DFT results

- silicon-I, point defect Y_Si: G0W0 from r²SCAN + r²SCAN relaxation energies (remark: not converged with the cell's size; a charge may not be stable; less sure for a partly filled d or f shell; not checked against measurements) (+1/0) level relative to the valence band maximum 0.52 eV, (0/-1) level relative to the valence band maximum 0.70 eV
- orthorhombic zirconium dioxide (ZrO2) (Pca2_1, #29), point defect Cd_Zr: DD-RSH-CAM (0/-2) level relative to the valence band maximum 1.88 eV, (0/-2) level's depth below the conduction band minimum 4.59 eV
- α-aluminum oxide, point defect P_Al, net spin 1 μB at charge -1 and 0 μB at charge -2: HISS (remark: this method missed its lab check) (-1/-2) level relative to the valence band maximum 6.85 eV, (-1/-2) level's depth below the conduction band minimum 2.59 eV
- cubic In4AsP3 (P-43m, #215), point defect Ta_i, an ordered alloy: HSE06 + a hydrogenic model with r²SCAN's band mass (remark: a lower state may be missing; spin-orbit coupling matters here, and is left out; less sure for a partly filled d or f shell; this method missed its lab check) (+1/0) level relative to the valence band maximum 1.15 eV, (+1/0) level's depth below the conduction band minimum 0.00 eV